Computed values

[DFT-r2SCAN] iridium (Ir) (space group Fm-3m), Mn–Mn solute pair (both atoms on Ir lattice sites), supercell size 108 sites, actual separation 2.73 Å, lattice-site separation 2.72 Å, 4 shared neighboring host atoms, ↑↓ spin configuration (remark: not checked against measurements): energy of another magnetic state above this one (with parallel moments) = 0.084 eV